Computed values

Within HISS+SOC, CaB2ZrO6 (R-3c, #167) is found to have a calculated smallest direct gap of 7.381 eV and a hole mass (harmonic mean over directions) of 2.375 m_e.
CuAu-ordered Ga0.5Al0.5As (P-4m2, #115) was studied in PBEsol, where its calculated smallest direct gap equals 1.004 eV.
Sn4SSe2Te (R3m) (on the lattice of Pb4SSe2Te) was studied in HISS, where its calculated smallest direct gap equals 0.574 eV.
Within M05, Al6PAs2Sb3 (P3m1) (+0.75% biaxial strain in the (0001) plane) is found to have a calculated smallest direct gap of 1.537 eV.
Within TASK, RbMgSbCl6 (P312, #149) is found to have a calculated smallest direct gap of 4.588 eV.
Within HSE06, BaZnO2 (Cmcm, #63) (-1.5% (001) biaxial strain, out-of-plane dimension fixed) is found to have a calculated smallest direct gap of 4.065 eV, an energy relative to the unstrained cell of 6.012 meV/atom and a mean in-plane stress, positive in tension of -4.290 GPa.
SnSi5 (P3m1, #156) was studied in MN15, where its calculated smallest direct gap equals 2.214 eV.
CdGe2I6 (C2/m, #12) was studied in DD-RSH-CAM+SOC, where its calculated smallest direct gap equals 3.140 eV.
AgCuCdSiSe4 (I-4) (+3.6% uniaxial strain along [110], other dimensions held) was studied in DD-r²SCANH, where its calculated smallest direct gap equals 1.239 eV.
Pb6SnS7 (R-3m, #166) was studied in PBEsol (remark: doubtful: the gap is so narrow that the bands may be crossed or inverted), where its calculated smallest direct gap equals 0.022 eV.
Within M08-HX, In3Al2AsSb4 (R3m, #160) is found to have a calculated smallest direct gap of 2.570 eV.
Pb3ZnS2Se2 (R3m, #160) was studied in PBEsol (remark: doubtful: the gap is so narrow that the bands may be crossed or inverted), where its calculated smallest direct gap equals 0.315 eV.
Within optB88-vdW, SrCa2As2 (P-3m1, #164) (biaxially strained by +2.4% in the (0001) plane) is found to have a calculated smallest direct gap of 1.490 eV.
YHOSe (P21/m, #11) (biaxially strained by -3% in the (001) plane) was studied in PBEsol, where its calculated smallest direct gap equals 2.459 eV.
KYPo2 (P63/mmc, #194) was studied in PBEsol, where its calculated smallest direct gap equals 1.642 eV.
When Bi2S3 (Pnma) is measured, the smallest direct gap is 1.7 eV (electrodeposited film). Bi2S3 (R-3c, #167) was studied in HISS+SOC, where its calculated smallest direct gap equals 1.028 eV.